Computed values

Compound	Symmetry	System	Functional	Remark	Result
Y2Pd4Sn (10-11)	R-3m	11.6 Å thin film	PET-OMat-S (machine-learned potential)	-	surface energy σ 1.12 J/m2
YHBrI	-	two-dimensional structure	r²SCAN	doubtful	ionization potential 6.42 eV
Cs2Sr2AsBi	P4mm	neutral As_i center, 24 atoms per supercell, pure elements as reference	GGA-PBEsol	-	E_f 0.40 eV
CrB-type vanadium monoboride (100)	Cmcm	6.0 Å thin film	HSE	doubtful: it includes the strain energy of another functional's geometry	surface energy σ 4.81 J/m2